Q: What does MACE-MPA-0 (machine-learned potential) give for rhombohedral aluminum yttrium lutetium oxide AlYLu2O6 (R32, No. 155)?
A: The C44 is 32.63 GPa.

Q: What does MACE-MPA-0 (machine-learned potential) give for hexagonal As2CCa3Ta (P-6m2, No. 187)?
A: The V/N is 23 Å³/atom.

Q: What does PET-OMat-S (machine-learned potential) give for Al2PSb (R3m)?
A: The V/N is 25 Å³/atom.

Q: What does DFT (PBEsol) give for a sheet of Si3C5 (-0.8% biaxial strain in its plane) (remark: doubtful)?
A: The ionization potential is 4.8 eV.

Task: estimate the PW91 result for orthorhombic Ag-Cu-Sn compound AgCu2Sn (Amm2, No. 38) ((100) biaxial strain, ε = +1.5%).
Answer: DOS within ~0.2 eV of EF 0.256 states/eV per atom

Q: What does DFT (PBE) give for 4H-SiC (P63mc) (-3.6% biaxial strain in the (0001) plane)?
A: The hole effective mass (harmonic mean over directions) is 0.751 m_e.
Experimentally, unstrained SiC (4H, P63mc) has a hole mass of 1 m_e (300 K).

Task: estimate the GFN1-xTB (tight binding) result for orthorhombic BN (boron nitride) (Fmm2, No. 42) (uniaxially strained by -3% along [010]).
Answer: average electron effective mass 0.93 m_e

Task: estimate the DFT (PBE) result for monoclinic palladium gallium antimonide Pd3Ga2Sb2 (C2/m, No. 12) (fixed Ni3Ga2Sb2 cell).
Answer: DOS within ~0.2 eV of EF 0.298 states/eV per atom